Relaxed structures from a DFT study of an ordered monolayer of the carboxylic acid C12H25NO2 (R-COOH → RCOO* + ½ H2, R = 11-aminoundecyl) on bare W(110)

They can include metastable forms, forms that only their symmetry keeps from distorting, and reference structures, such as a clean host or a free molecule. Many lattices were held, and may come from another functional. Learned potentials proposed many of the starting structures, and made any amorphous part.

A slab (12 C, 24 H, 1 N, 2 O and 12 W atoms), relaxed in rev-vdW-DF2 with the first 6 atoms held:
51
Lattice="0.9126 5.1624 0 -3.6504 2.5812 0 0 0 42" pbc="T T F"
W -1.825 1.291 1
W -2.738 3.872 1
W 0 3.872 1
W 0 0 3.235
W -0.913 2.581 3.235
W -1.825 5.162 3.235
W -1.825 1.29 5.505
W -2.749 3.863 5.483
W 0.012 3.884 5.47
W -1.808 5.152 7.619
W -0.965 2.616 7.656
W 0.877 5.128 7.822
O -0.671 1.368 9.404
O -2.101 6.32 9.384
C -1.9 1.965 9.663
H -0.798 4.36 10.875
C -2.028 2.584 11.034
H -2.981 3.136 11.058
H 0.07 2.938 11.46
C -0.894 3.474 11.529
H -2.149 1.725 11.727
C -1.164 3.9 12.976
H -2.12 4.458 13.02
H 0.101 5.664 13.028
H -1.324 2.993 13.594
C -0.06 4.74 13.618
H -2.753 6.766 13.573
C -0.363 5.107 15.071
H -1.327 5.651 15.121
H -0.042 1.723 15.16
C -0.185 0.786 15.734
H -2.868 2.829 15.672
H -0.516 4.178 15.656
C -0.483 1.123 17.195
H -1.455 1.652 17.26
H -2.933 5.502 17.294
H -2.073 4.036 17.772
H 0.296 5.346 17.766
C -3.049 4.554 17.857
C 0.322 2.287 19.328
H -0.677 2.754 19.424
H -2.235 6.744 19.395
H -1.275 5.326 19.842
H -3.367 3.924 19.905
C -2.277 5.788 19.948
C -2.535 6.08 21.422
H 0.101 3.923 21.541
H -1.522 1.574 21.766
N -2.479 1.908 21.925
H -2.521 5.118 21.979
H -2.58 2.031 22.936

A slab (12 C, 24 H, 1 N, 2 O and 12 W atoms), relaxed in rev-vdW-DF2 with the first 6 atoms held:
51
Lattice="0.9126 5.1624 0 -3.6504 2.5812 0 0 0 42" pbc="T T F"
W -1.825 1.291 1
W -2.738 3.872 1
W 0 3.872 1
W 0 0 3.235
W -0.913 2.581 3.235
W -1.825 5.162 3.235
W -1.825 1.29 5.453
W -2.734 3.877 5.498
W -0.003 3.868 5.499
W -3.648 2.586 7.585
W -0.928 2.576 7.751
W -1.805 5.172 7.751
O -0.665 2.514 9.833
O -2.078 5.314 9.838
C 0.449 2.67 10.448
C 0.417 2.805 11.946
H -2.039 7.186 11.984
H -0.563 3.234 12.214
H -1.126 5.724 12.335
H -3.221 4.366 12.382
C -2.093 6.224 12.527
C -2.288 6.47 14.023
H -2.017 3.117 14.123
H 0.385 4.385 14.185
H -1.122 1.65 14.535
H -2.357 5.499 14.553
C -2.101 2.153 14.664
C -2.342 2.431 16.148
H -1.136 4.226 16.246
H -3.317 2.943 16.27
H -0.27 2.753 16.691
H -1.527 6.632 16.69
C -1.244 3.271 16.799
C -1.502 3.57 18.276
H -2.478 4.082 18.382
H -0.319 5.377 18.371
H -1.604 2.616 18.829
H 0.569 3.916 18.809
C -0.41 4.421 18.924
C -0.66 4.714 20.404
H -0.487 1.433 20.467
H -1.661 5.172 20.527
H -3.164 2.598 20.891
C -0.516 0.472 21.015
H -0.679 3.763 20.971
C -0.753 0.755 22.494
H -0.853 6.343 22.629
H -2.473 3.984 22.826
N 0.224 1.741 22.991
H 0.179 4.953 23.045
H 0.13 1.862 24.003

A slab (12 C, 24 H, 1 N, 2 O and 12 W atoms), relaxed in rev-vdW-DF2 with the first 6 atoms held:
51
Lattice="0.9126 5.1624 0 -3.6504 2.5812 0 0 0 42" pbc="T T F"
W -1.825 1.291 1
W -2.738 3.872 1
W 0 3.872 1
W 0 0 3.235
W -0.913 2.581 3.235
W -1.825 5.162 3.235
W -2.735 3.876 5.5
W -0.003 3.868 5.5
W -0.913 6.452 5.454
W 0 0 7.587
W -0.93 2.575 7.749
W -1.807 5.169 7.758
O -0.665 2.494 9.825
O -2.079 5.294 9.852
C 0.441 2.647 10.452
C 0.398 2.833 11.945
H -1.746 2.646 12.066
H 0.458 3.928 12.118
H -2.331 4.993 12.381
H -0.88 1.173 12.49
C -0.859 2.274 12.61
C -0.955 2.647 14.088
H -3.109 2.48 14.198
H -0.917 3.751 14.187
H -0.066 2.269 14.631
H -1.336 6.184 14.703
C -2.223 2.128 14.764
C -2.352 2.561 16.223
H -2.328 3.668 16.279
H 0.056 4.967 16.328
H -1.466 2.214 16.79
H -2.727 6.103 16.855
C -2.709 7.21 16.901
H -0.105 1.022 18.4
C 0.807 5.077 18.355
H -1.344 4.854 18.466
H -2.862 2.173 18.924
H -0.44 3.434 19.001
C -0.449 4.542 19.04
C -0.595 4.993 20.493
H -0.647 6.099 20.528
H -2.735 4.684 20.617
H -1.777 3.294 21.141
H 0.315 4.718 21.061
C -1.824 4.4 21.18
C -1.978 4.831 22.634
H -2.043 5.94 22.682
H -0.35 1.865 22.808
H -1.07 4.546 23.196
N -3.126 4.147 23.252
H -3.206 4.401 24.239

A slab (12 C, 24 H, 1 N, 2 O and 12 W atoms), relaxed in rev-vdW-DF2 with the first 6 atoms held:
51
Lattice="0.9126 5.1624 0 -3.6504 2.5812 0 0 0 42" pbc="T T F"
W -1.825 1.291 1
W -2.738 3.872 1
W 0 3.872 1
W 0 0 3.235
W -0.913 2.581 3.235
W -1.825 5.162 3.235
W -2.738 3.872 5.454
W 0.004 3.876 5.5
W -0.916 6.449 5.5
W -0.911 2.584 7.586
W 0.003 0.017 7.751
W -1.822 5.146 7.756
O -1.985 5.368 9.849
O -2.54 7.549 9.833
C -2.251 6.465 10.454
H -0.779 3.719 12.026
C -2.267 6.484 11.955
H 0.083 2.196 12.298
H -3.101 2.372 12.277
H -1.382 5.94 12.332
C 0.1 3.277 12.533
C 0.013 3.514 14.042
H -2.141 3.353 14.178
H 0.063 4.605 14.233
H -2.744 5.666 14.537
H -1.285 1.859 14.581
C -1.248 2.96 14.703
C -1.342 3.32 16.186
H -3.497 3.168 16.316
H -1.299 4.423 16.293
H -0.451 2.934 16.719
H -1.729 6.859 16.798
C -2.608 2.803 16.869
C -2.717 3.224 18.334
H -2.672 4.33 18.4
H -0.311 5.684 18.458
H -1.834 2.856 18.891
H 0.522 4.207 18.953
C 0.57 5.312 19.017
C -0.454 0.578 20.48
H -0.38 1.682 20.549
H -1.708 5.666 20.593
H -3.237 2.763 21.043
H -0.895 4.168 21.09
C -0.834 5.272 21.145
C -0.94 5.694 22.605
H -1.744 1.63 22.683
H -2.404 4.318 23.052
H -0.091 5.241 23.159
N -2.258 5.328 23.153
H -2.297 5.526 24.156

A slab (24 C, 48 H, 2 N, 4 O and 28 W atoms), relaxed in rev-vdW-DF2 with the first 14 atoms held:
106
Lattice="0 7.7436 0 -6.3882 2.5812 0 0 0 42" pbc="T T F"
W -1.825 1.291 1
W -5.476 3.872 1
W -2.738 3.872 1
W 0 3.872 1
W -3.65 6.453 1
W -0.913 6.453 1
W -4.563 9.034 1
W 0 0 3.235
W -3.65 2.581 3.235
W -0.913 2.581 3.235
W -4.563 5.162 3.235
W -1.825 5.162 3.235
W -5.476 7.744 3.235
W -2.738 7.744 3.235
W -1.844 1.306 5.507
W -5.474 3.87 5.482
W -2.724 3.852 5.504
W -0.006 3.884 5.475
W -3.638 6.441 5.49
W -0.924 6.467 5.488
W -4.555 9.023 5.484
W -6.357 2.575 7.606
W -4.587 5.17 7.605
W -5.472 7.746 7.632
W -1.81 5.169 7.722
W -2.757 7.738 7.742
W -3.678 2.594 7.801
W -0.884 2.574 7.755
O -1.142 2.587 9.793
O -2.024 5.347 9.799
O -3.38 2.583 9.888
O -2.479 7.542 9.851
C -2.203 6.441 10.443
C -2.235 2.555 10.46
H -0.34 5.028 11.673
H -0.395 1.165 11.802
C -1.997 6.389 11.93
H -6.237 9.292 11.863
C -2.112 2.455 11.958
H -6.381 5.434 12.022
C -0.556 5.948 12.244
H -2.861 1.723 12.309
C -0.688 2.068 12.368
H -2.411 3.425 12.402
H -2.709 5.652 12.35
H -2.229 7.367 12.376
H -5.031 6.952 13.397
H -5.176 3.091 13.519
C -0.311 5.704 13.731
H -4.566 8.631 13.677
H -4.732 4.775 13.787
C -0.472 1.819 13.858
C -5.265 7.84 14.015
C -5.416 3.977 14.138
H -1.016 4.931 14.096
H -1.164 1.031 14.216
H -0.539 6.617 14.312
H -0.72 2.725 14.444
H -3.335 6.186 15.133
H -3.453 2.333 15.214
H -2.864 7.864 15.41
H -2.981 4.014 15.476
C -4.998 7.525 15.486
C -5.114 3.666 15.603
C -3.669 3.223 15.837
H -5.7 6.739 15.825
C -3.562 7.075 15.753
H -5.801 2.872 15.958
H -5.225 8.415 16.102
H -5.335 4.552 16.226
H -1.705 1.556 16.928
H -1.631 5.4 16.865
H -1.147 7.082 17.085
H -1.219 3.237 17.153
C -3.278 6.759 17.222
C -3.354 2.91 17.3
C -1.912 2.459 17.532
C -1.84 6.305 17.467
H -3.977 5.973 17.567
H -4.041 2.119 17.658
H -3.494 7.648 17.843
H -3.567 3.796 17.925
H -6.237 7.278 18.549
H -6.33 3.407 18.625
H -5.777 8.973 18.72
H -5.843 5.09 18.84
C -1.515 6.027 18.936
C -1.595 2.174 19.001
C -0.057 5.613 19.135
C -0.148 1.735 19.221
H -2.192 5.243 19.326
H -2.289 1.4 19.384
H -1.728 6.933 19.533
H -1.8 3.081 19.601
H -4.408 6.746 20.285
H -4.585 2.785 20.383
C -6.057 7.956 20.59
C -6.203 4.043 20.684
N -4.617 7.661 20.701
N -4.785 3.682 20.839
H -0.318 4.58 21.015
H -0.521 0.695 21.073
H -6.258 8.869 21.178
H -6.383 4.958 21.276
H -4.339 7.592 21.683
H -4.553 3.554 21.828

A slab (24 C, 48 H, 2 N, 4 O and 28 W atoms), relaxed in rev-vdW-DF2 with the first 14 atoms held:
106
Lattice="4.563 10.3248 0 -3.6504 2.5812 0 0 0 42" pbc="T T F"
W -1.825 1.291 1
W -2.738 3.872 1
W 0 3.872 1
W -0.913 6.453 1
W 1.825 6.453 1
W 0.913 9.034 1
W 3.65 9.034 1
W 0 0 3.235
W -0.913 2.581 3.235
W -1.825 5.162 3.235
W 0.913 5.162 3.235
W 0 7.744 3.235
W 2.738 7.744 3.235
W 1.825 10.325 3.235
W -1.827 1.293 5.466
W -2.733 3.873 5.508
W -0.003 3.865 5.508
W -0.904 6.447 5.452
W 1.832 6.459 5.507
W 0.908 9.031 5.507
W 3.649 9.038 5.464
W 0.895 5.176 7.596
W 1.854 10.335 7.613
W 0.911 12.875 7.613
W -1.8 5.17 7.737
W -0.94 2.552 7.792
W -0.009 7.723 7.752
W 2.746 7.782 7.772
O -2.048 5.248 9.8
O 2.922 7.551 9.849
O -0.2 7.948 9.838
O -0.625 2.415 9.888
C 0.523 2.473 10.458
C -0.423 9.046 10.458
H 1.869 9.552 11.799
C 0.651 2.244 11.943
H -0.854 4.993 11.892
C -0.248 9.099 11.947
H 0.837 10.982 11.971
H -3.045 3.726 12.095
H -1.679 6.48 12.321
H -0.126 8.07 12.319
C 0.98 9.945 12.329
H 2.493 6.95 12.405
H -0.236 2.659 12.452
C -1.689 5.389 12.496
H 3.346 10.297 13.716
H 0.72 5.251 13.791
C 1.221 9.923 13.837
C -1.43 5.108 13.975
H 2.375 11.752 13.98
H -1.444 4.015 14.161
H -0.075 6.774 14.197
H 1.313 8.871 14.173
C 2.47 10.687 14.271
C -0.083 5.688 14.417
H 0.334 10.33 14.363
H -2.241 5.533 14.597
H -3.337 3.113 15.629
H 2.405 5.642 15.645
C 2.738 10.585 15.773
H -0.583 2.025 15.936
C 0.259 5.489 15.892
H 1.603 7.178 15.986
H 0.266 4.407 16.134
H 2.785 9.515 16.06
C -0.534 0.951 16.207
C 1.61 6.104 16.262
H 1.881 11.01 16.334
H -0.535 5.935 16.521
H -1.746 3.625 17.519
H 0.467 8.722 17.482
C -0.238 0.819 17.7
C 1.973 5.974 17.741
H 1.04 2.556 17.816
H 3.298 7.679 17.772
H 1.993 4.903 18.023
H 4.36 10.069 17.971
C -2.576 4.067 18.105
C -0.333 9.196 18.084
H -1.07 1.252 18.287
H 1.179 6.435 18.36
H 2.163 9.366 19.277
H -0.121 4.236 19.354
C -2.253 3.96 19.596
C 0.031 9.117 19.567
H 1.296 10.881 19.564
H -1.004 5.735 19.666
H -2.185 2.894 19.89
H 0.095 8.057 19.884
C 1.352 9.821 19.88
C -0.947 4.667 19.954
H 0.565 1.81 20.185
H 2.868 6.988 20.168
H 3.753 10.125 21.063
H 1.427 4.961 21.186
C -0.587 4.578 21.431
C 1.739 9.771 21.353
N 2.974 10.54 21.584
H -0.516 3.507 21.719
N 0.635 5.352 21.706
H 1.804 8.708 21.673
H -1.406 5.013 22.034
H 0.937 10.234 21.957
H 3.241 10.508 22.571
H 0.885 5.296 22.696

A slab (24 C, 48 H, 2 N, 4 O and 28 W atoms), relaxed in rev-vdW-DF2 with the first 14 atoms held:
106
Lattice="-9.1259 2.5812 0 -0.9126 -5.1624 0 0 0 42" pbc="T T F"
W -2.738 -3.872 1
W -9.126 -1.291 1
W -6.388 -1.291 1
W -3.65 -1.291 1
W -0.913 -1.291 1
W -7.301 1.291 1
W -4.563 1.291 1
W -7.301 -2.581 3.235
W -4.563 -2.581 3.235
W -1.825 -2.581 3.235
W -8.213 0 3.235
W -5.476 0 3.235
W -2.738 0 3.235
W 0 0 3.235
W -2.723 -3.883 5.494
W -9.109 -1.303 5.481
W -6.389 -1.289 5.462
W -3.666 -1.278 5.48
W -0.924 -1.278 5.498
W -7.3 1.293 5.504
W -4.565 1.29 5.502
W -4.549 -2.56 7.605
W -1.828 -2.592 7.597
W -8.231 -0.031 7.606
W -7.311 -2.566 7.745
W -5.464 -0.019 7.744
W -2.745 0.01 7.767
W -9.126 2.573 7.785
O -7.125 -2.795 9.823
O -2.497 -0.141 9.84
O -5.712 0.178 9.827
O -0.253 -0.069 9.889
C -6.026 1.259 10.438
C -1.386 -0.227 10.469
H -8.066 0.056 11.633
H -3.547 -0.942 11.816
H -1.045 -1.722 11.88
C -1.412 -0.674 11.907
C -6.257 1.211 11.922
H -6.678 -0.902 12.135
H -7.599 -2.983 12.218
C -7.192 0.057 12.313
H -5.284 1.1 12.439
H -0.652 -0.113 12.478
C -2.793 -0.639 12.563
H -3.043 0.402 12.848
H -2.61 -2.584 13.474
H -9.497 -0.934 13.458
H -5.026 -1.833 13.588
C -2.893 -1.557 13.782
C -7.667 0.17 13.761
H -8.159 1.15 13.904
H -8.154 -1.918 14.05
C -8.643 -0.934 14.165
C -4.296 -1.59 14.386
H -6.795 0.162 14.445
H -2.161 -1.256 14.556
H -4.565 -0.577 14.746
H -1.933 -4.371 15.242
H -4.183 -3.605 15.163
H -6.583 -2.848 15.313
C -4.447 -2.593 15.53
C -9.172 -0.8 15.592
H -0.498 -2.38 15.722
H -8.856 2.295 15.787
C -1.082 -4.447 15.947
C -5.857 -2.625 16.119
H -3.719 -2.357 16.329
H -8.328 -0.852 16.306
H -6.118 -1.614 16.49
H -4.873 0.512 16.872
H -2.618 -0.087 16.988
H -7.261 1.299 17.026
C -6.032 -3.639 17.249
C -1.607 -4.352 17.379
H -1.37 -1.234 17.481
H -2.013 -3.338 17.551
C -1.773 -0.225 17.69
C -6.532 1.512 17.832
H -5.304 -3.427 18.056
H -9.89 -1.89 18.088
H -7.692 -2.635 18.2
H -6.497 -0.512 18.573
H -4.214 -1.079 18.677
H -8.875 0.38 18.75
C -6.722 0.501 18.963
H -2.97 -2.249 19.124
C -2.298 -0.186 19.126
H -3.63 -4.352 19.359
C -3.368 -1.249 19.371
C -8.131 0.506 19.56
H -1.459 -0.34 19.831
H -5.977 0.698 19.758
H -8.338 1.487 20.028
H -8.119 -1.578 20.136
H -5.79 -2.002 20.428
H -1.271 -3.342 20.473
C -8.344 -0.599 20.602
C -3.899 -1.28 20.8
N -4.949 -2.308 20.925
H -4.233 -0.26 21.086
N -9.678 -0.689 21.199
H -7.616 -0.476 21.424
H -3.082 -1.549 21.491
H -0.759 -2.425 21.737
H -5.223 -2.426 21.903

A slab (24 C, 48 H, 2 N, 4 O and 28 W atoms), relaxed in rev-vdW-DF2 with the first 14 atoms held:
106
Lattice="4.563 10.3248 0 -3.6504 2.5812 0 0 0 42" pbc="T T F"
W -1.825 1.291 1
W -2.738 3.872 1
W 0 3.872 1
W -0.913 6.453 1
W 1.825 6.453 1
W 0.913 9.034 1
W 3.65 9.034 1
W 0 0 3.235
W -0.913 2.581 3.235
W -1.825 5.162 3.235
W 0.913 5.162 3.235
W 0 7.744 3.235
W 2.738 7.744 3.235
W 1.825 10.325 3.235
W -2.739 3.864 5.441
W -1.82 1.292 5.46
W 0.002 3.873 5.517
W 1.814 6.446 5.502
W -0.91 6.452 5.528
W 0.92 9.048 5.487
W 3.642 9.03 5.491
W 0.015 0.039 7.584
W -0.937 2.547 7.613
W 0.037 7.747 7.648
W -1.886 5.113 7.718
W 2.709 7.797 7.731
W 1.854 10.362 7.741
W 0.939 5.19 7.83
O -0.57 5.289 9.414
O -1.212 7.551 9.404
C -1.588 6.22 9.656
O 3.002 7.694 9.814
O 1.59 10.45 9.807
C 0.475 10.305 10.427
H -0.046 1.886 10.808
C 1.432 3.474 11.02
H -2.034 3.897 11.006
H 0.644 4.237 11.128
C 0.898 2.082 11.356
H 1.038 7.993 11.571
H -1.419 6.308 11.744
H -0.667 8.28 11.937
C 0.523 10.079 11.907
C 0.356 8.579 12.217
H 1.496 10.438 12.277
H 3.375 8.075 12.401
H -2.599 2.382 12.799
C 0.695 1.922 12.866
H 3.902 10.549 12.929
H -0.079 2.63 13.226
C -3.302 3.079 13.297
H -2.016 4.796 13.374
H 1.044 6.159 13.363
C 0.626 8.265 13.687
H -0.625 6.51 13.837
H 1.661 8.566 13.944
C 0.427 6.79 14.036
H -0.032 8.883 14.327
H 1.817 11.095 14.672
C -3.213 2.874 14.811
H 3.758 8.848 14.979
H -2.21 3.201 15.151
H 1.043 4.337 15.203
C 1.134 11.75 15.248
H -0.288 0.953 15.326
C 0.758 6.469 15.493
H -0.588 4.793 15.718
H 1.822 6.708 15.69
C 0.485 5.015 15.88
H 0.171 7.136 16.154
H 1.804 9.407 16.524
C 1.365 11.515 16.741
H 0.119 9.757 16.927
H 2.395 11.827 17.002
H 1.017 2.559 17.081
C 1.162 10.057 17.153
C 0.849 4.706 17.332
H 0.691 12.164 17.331
H 1.933 4.888 17.482
H -0.574 3.109 17.629
C 0.514 3.278 17.759
H 0.325 5.416 18.001
H 1.807 7.658 18.36
C 1.458 9.777 18.626
H 0.14 8.06 18.794
H 2.514 10.033 18.841
H -2.732 3.394 18.943
C 1.195 8.32 19.005
C 0.902 2.968 19.206
H -1.655 5.673 19.334
H 0.855 10.45 19.265
H -0.613 1.467 19.56
C 0.489 1.56 19.635
H 0.431 3.714 19.875
H 1.742 5.962 20.21
C 1.49 7.996 20.465
H 2.551 8.251 20.683
N 1.15 6.595 20.757
C -2.737 3.789 21.056
H -1.636 3.835 21.134
H 0.869 8.638 21.116
N -3.16 2.419 21.39
H 4.03 10.102 21.354
H 1.324 6.373 21.74
H 0.512 1.976 21.753
H -2.888 2.182 22.348

A slab (12 C, 24 H, 1 N, 2 O and 16 W atoms), relaxed in rev-vdW-DF2 with the first 8 atoms held:
55
Lattice="-5.4756 0 0 -0.9126 -5.1624 0 0 0 42" pbc="T T F"
W -5.476 -3.872 1
W -2.738 -3.872 1
W -3.65 -1.291 1
W -0.913 -1.291 1
W -4.563 -2.581 3.235
W -1.825 -2.581 3.235
W -2.738 0 3.235
W 0 0 3.235
W -5.463 -3.86 5.492
W -2.75 -3.89 5.477
W -3.653 -1.299 5.494
W -0.914 -1.293 5.499
W -5.385 -0.001 7.629
W -3.633 -5.099 7.728
W -4.592 -2.596 7.738
W -1.912 -2.541 7.66
O -1.192 -0.095 9.334
O -0.64 -2.39 9.379
C -1.612 -1.409 9.592
H -3.677 -3.098 10.315
C -2.372 -1.475 10.895
H -3.089 -0.635 10.858
C -3.126 -2.759 11.219
H -2.422 -3.575 11.46
H -1.651 -1.238 11.704
H -5.529 -4.08 11.805
H -4.795 -1.696 12.068
C -4.124 -2.531 12.353
C -4.971 -3.752 12.706
H -4.31 -4.594 12.988
H -3.585 -2.187 13.259
H -1.903 -5.026 13.365
H -1.138 -2.635 13.571
C -5.949 -3.476 13.849
C -1.323 -4.683 14.244
H -5.223 -0.364 14.518
H -5.38 -3.129 14.734
H -2.803 -0.782 14.931
H -2.946 -3.552 15.126
C -2.282 -4.395 15.399
C -2.219 -0.436 15.807
H -1.553 -1.28 16.073
H -1.699 -4.049 16.276
H -4.608 -1.688 16.471
H -4.739 -4.457 16.698
C -3.173 -0.146 16.966
C -4.033 -1.347 17.356
H -3.395 -2.2 17.651
H -3.506 -4.97 17.847
H -0.926 -2.494 18.044
H -0.148 -0.166 18.217
C -5.005 -1.046 18.493
N -5.793 -2.242 18.829
H -4.436 -0.751 19.392
H -0.933 -2.058 19.624

A slab (12 C, 24 H, 1 N, 2 O and 16 W atoms), relaxed in rev-vdW-DF2 with the first 8 atoms held:
55
Lattice="5.4756 0 0 -1.8252 5.1624 0 0 0 42" pbc="T T F"
W 0.913 1.291 1
W 3.65 1.291 1
W 0 3.872 1
W 2.738 3.872 1
W 0 0 3.235
W 2.738 0 3.235
W -0.913 2.581 3.235
W 1.825 2.581 3.235
W 0.92 1.282 5.435
W 3.645 1.292 5.518
W 0.003 3.861 5.515
W 2.741 3.871 5.509
W 2.748 0.004 7.696
W 0.055 0.088 7.675
W 1.788 2.522 7.707
W -0.913 2.627 7.703
O 2.346 4.961 9.339
O 3.195 2.761 9.361
C 2.095 3.598 9.611
H 1.032 1.288 10.482
C 1.41 3.372 10.937
H 0.394 3.799 10.855
C 1.344 1.902 11.351
H 2.358 1.551 11.622
H 1.942 3.966 11.706
H -0.659 1.88 12.151
H -1.529 4.683 12.172
C 0.369 1.656 12.5
C 0.429 0.221 13.021
H 0.571 2.359 13.332
H 1.443 0.016 13.42
H 3.852 0.131 13.697
H 2.954 2.943 13.79
C 3.039 5.088 14.1
C 3.091 3.655 14.629
H 4.997 0.632 14.942
H 4.103 3.447 15.032
H 1.036 3.579 15.301
H 1.971 1.232 15.408
C 2.047 3.375 15.709
C 2.094 1.945 16.247
H 2.179 4.09 16.544
H 3.103 1.74 16.661
H 0.034 1.854 16.89
H -0.84 4.68 17.001
C 1.038 1.659 17.316
C 1.1 0.226 17.846
H 1.149 2.372 18.155
H 2.096 0.024 18.281
H 4.511 0.161 18.476
H 3.642 3.045 18.604
C -1.786 5.086 18.898
N 3.815 3.701 19.372
H 0.177 0.594 19.764
H 3.121 3.498 20.094

A slab (12 C, 24 H, 1 N, 2 O and 16 W atoms), relaxed in rev-vdW-DF2 with the first 8 atoms held:
55
Lattice="-5.4756 0 0 -0.9126 -5.1624 0 0 0 42" pbc="T T F"
W -5.476 -3.872 1
W -2.738 -3.872 1
W -3.65 -1.291 1
W -0.913 -1.291 1
W -4.563 -2.581 3.235
W -1.825 -2.581 3.235
W -2.738 0 3.235
W 0 0 3.235
W -5.475 -3.862 5.496
W -2.735 -3.871 5.5
W -3.664 -1.302 5.493
W -0.901 -1.271 5.475
W -3.73 -5.159 7.623
W -4.547 -2.557 7.726
W -1.744 -2.618 7.664
W -0.018 -0.063 7.74
O -2.458 -5.037 9.36
O -3.08 -2.757 9.354
C -2.083 -3.711 9.599
H -5.22 -4.836 10.349
H -0.833 -2.522 10.849
C -1.353 -3.495 10.907
C -5.849 -4.618 11.24
H -5.5 -0.384 11.444
H -2.115 -3.403 11.707
H -2.512 -0.589 11.908
H -4.33 -3.401 12.174
C -4.939 -4.293 12.421
C -3.113 -0.299 12.793
H -3.738 -1.181 13.039
H -5.552 -4.01 13.299
H -0.732 -1.531 13.517
H -2.455 -4.296 13.728
C -3.104 -5.159 13.975
C -1.319 -1.182 14.39
H -1.971 -2.031 14.677
H -3.714 -4.837 14.84
H -4.446 -2.46 15.138
H -5.168 -0.034 15.238
C -0.368 -0.858 15.543
C -5.01 -2.053 16.001
H -5.681 -2.867 16.341
H -0.945 -0.463 16.401
H -2.681 -3.366 16.742
H -3.337 -0.919 16.773
C -4.029 -1.709 17.124
C -3.224 -2.919 17.595
H -3.922 -3.698 17.963
H -4.584 -1.265 17.973
H -1.497 -1.837 18.309
C -2.216 -2.586 18.689
N -1.449 -3.783 19.068
H -2.079 -4.503 19.438
H -2.752 -2.112 19.542
H -0.776 -3.569 19.808
